the (11-20) calcium nitride chloride surface (P63/mmc) (9.0 Å thick film) was studied in PBEsol, where its calculated direct band gap equals 1.342 eV.
the (010) Ge2Si2C surface (Cm) (7.2 Å thick film) was studied in HSE06, where its calculated direct band gap equals 0.720 eV.